Simulation summary

With r²SCAN molecular dynamics, we obtain for one impact of a neutral 25 eV F atom on adsorbate-free W(110) (incident along the normal, on a line that passes 0.87 Å from W at the top and 0.84 Å from W 2.1 Å below the top, slab at 0 K) (remark: not checked against measurements; one trajectory, not a mean) a number of the slab's bonds left broken of 0.00.
With r²SCAN molecular dynamics, we obtain for one impact of a neutral 6.8 eV Xe atom on adsorbate-free Pt(111) (approach at 30° from perpendicular, extrapolated incoming path passing two first-layer Pt atoms at 1.53 and 1.72 Å, target temperature 0 K) (remark: not checked against measurements; one trajectory, not a mean) a number of the slab's bonds left broken of 0.00.
With r²SCAN molecular dynamics, we obtain for one impact of a neutral 50 eV Ar atom on Si(100)-2×1 fully covered by Cl-Si-Si-Cl dimers (incident along the normal, on a line that passes 0.51 Å from Cl 1.9 Å above the top and 0.27 Å from Si at the top, slab at 0 K) (remark: not checked against measurements; one trajectory, not a mean) a number of the slab's bonds left broken (between the atoms that remain, after relaxing) of 3 and a number of new bonds in the slab (between the atoms that remain, after relaxing) of 3.
With r²SCAN molecular dynamics, we obtain for one impact of a neutral 35 eV Ar atom on fluorinated monoclinic HfO₂(1̄11) surface with 18.3 F atoms per nm² (incident along the normal, aimed at a point 0.1 Å from the highest Hf atom, on a line that passes 0.54 Å from F 1.8 Å above the top and 0.10 Å from Hf at the top, slab at 0 K) (remark: not checked against measurements; one trajectory, not a mean) a number of the slab's bonds left broken (between the atoms that remain, after relaxing) of 5 and a number of new bonds in the slab (between the atoms that remain, after relaxing) of 6.
With r²SCAN molecular dynamics, we obtain for one impact of a neutral 15 eV Ar atom on a-SiO₂ with 1.4 free OH/nm² (incident along the normal, aimed at a point 0.1 Å from the middle of the widest gap between the top atoms, on a line that passes 0.78 Å from O 3.4 Å below the top and 1.48 Å from Si 3.7 Å below the top, slab at 0 K) (remark: not checked against measurements; one trajectory, not a mean; a learned potential made the glass) a number of the slab's bonds left broken of 0.00.
With r²SCAN molecular dynamics, we obtain for one impact of a neutral 5 eV H atom on adsorbate-free Mo(110) (incidence: normal, aim offset: 0.1 Å from the highest Mo, impact parameters: 0.10 Å (Mo, top) and 1.47 Å (Mo, 2.1 Å below top), slab: 0 K) (remark: not checked against measurements; one trajectory, not a mean; leaves out the loss to the electrons, which may be larger) a number of the slab's bonds left broken of 0.00.
With RPBE molecular dynamics, we obtain for one impact of a neutral 48 eV Ar atom on graphite(0001) (incident along the normal, on a line that passes 0.70 Å from C at the top and 0.72 Å from C at the top, slab at 0 K) (remark: not checked against measurements; the slab relaxed to another structure in this functional; one trajectory, not a mean) a number of the slab's bonds left broken of 0.00.
Calculations on one impact of a neutral 25 eV Cl atom on adsorbate-free Ru(0001) (incidence: normal, aim offset: 0.1 Å from the highest Ru, impact parameters: 0.10 Å (Ru, top) and 1.48 Å (Ru, 2.0 Å below top), slab: 0 K) with r²SCAN molecular dynamics (remark: not checked against measurements; one trajectory, not a mean) yield a number of the slab's bonds left broken of 0.00.